Q: What does GGA-PBEsol give for K2CuAuI6 [I4/mmm]?
A: The mean electron effective mass is 0.23 electron masses.

Task: estimate the vdW-DF-cx result for monoclinic ZnInGeN3 [Cc].
Answer: calculated smallest direct gap 1.064 eV

Q: What does r²SCAN give for rhombohedral Sc3GaSe3S3 [R3]?
A: The volume is 22.1 Å³ per atom.

Task: estimate the r2SCAN+D3(BJ) result for rhombohedral Zr3Se5Te [R3] (-4.5% biaxial strain in the (0001) plane).
Answer: volume 24.8 Å³ per atom

Q: What does GGA-PBEsol give for WPtGe [Pnma]?
A: The density of states within about 0.4 eV of the Fermi level is 0.639 states/eV per atom, the shear modulus (Hill average) is 67.04 GPa, the Young's modulus (Hill average) is 184.5 GPa, the Poisson's ratio (Hill average) is 0.376, the longitudinal speed of sound in a polycrystal is 4.501 km/s and the transverse speed of sound in a polycrystal is 2.007 km/s.

Task: estimate the HISS result for tetragonal uranium nitride chloride [P4/nmm] (+3% uniaxial strain along [001]).
Answer: net magnetic moment 0.67 μB per atom

Q: What does HSE03 give for rhombohedral magnesium indium selenide [R-3m]?
A: The calculated smallest direct gap is 1.173 eV.

Task: estimate the HSE result for tetragonal Li2AlBSe4 [I-4].
Answer: calculated band gap 3.50 eV

Task: estimate the LDA (VWN) result for cubic MnIrCoPb [F-43m] (on the lattice of MnIrCoGe).
Answer: density of states within about 0.2 eV of the Fermi level 0.497 states/eV per atom, mean Fermi velocity 3.818 10⁵ m/s, spin polarisation near the Fermi level -5.94 % and largest spin moment on one atom 3.233 μB

Q: What does HSE give for orthorhombic lithium cyanide [Pnma] (+2.4% shear strain between [001] and [010])?
A: The calculated band gap is 7.40 eV.

Task: estimate the DFT-LDA result for PdAlSn [R3m] (remark: doubtful: it includes the strain energy of another functional's geometry).
Answer: formation energy -0.28 eV per atom

Task: estimate the MACE-MPA-0 (machine-learned potential) result for Ti5Al6 [Cmmm] (remark: without LO-TO splitting).
Answer: highest zone-center phonon frequency 426 cm⁻¹

Task: estimate the GGA-PBEsol result for triclinic Au4Al5 [P-1].
Answer: lowest optical phonon at the zone centre (negative if imaginary) 53.34 cm⁻¹

Q: What does AM05 give for cubic ScMnPt4 [F-43m]?
A: The net magnetic moment is 0.77 μB per atom.

Task: estimate the MACE-MPA-0 (machine-learned potential) result for hexagonal Pd2Cu3In3 [P-62m] (remark: doubtful: it relaxed to a cell whose proportions differ from the given one's by over 8%).
Answer: volume 17.4 Å³ per atom

Q: What does optB88-vdW give for tetragonal Zr2V4TaMoGe4 [I4mm] (remark: doubtful: it includes the strain energy of another functional's geometry)?
A: The formation energy is -0.40 eV per atom.